First-principles data

HSE06 gives O vacancy with added N near the amorphous Al2O3/amorphous In3GaZn2O8 interface (2.6 Å from interface 1 on the amorphous In3GaZn2O8 side) (remark: one site in one model; the glass itself may hold the carrier; the defect moves or rebonds away from this site; includes a wider rearrangement of the stack; an unsure charge correction; this method missed its lab check) a defect level (+5/+4) above EV of a-In3GaZn2O8 of 1.69 eV. HSE06 predicts that near-interface N_O in an a-HfO2/a-In3GaZn2O8 stack (0.5 Å from interface 1 on the amorphous In3GaZn2O8 side) (remark: one site in one model; the glass itself may hold the carrier; includes a wider rearrangement of the stack; this method missed its lab check) has a defect level (+5/0) above EV of a-In3GaZn2O8 of 1.59 eV and a defect level (0/-1) above EV of a-In3GaZn2O8 of 1.87 eV.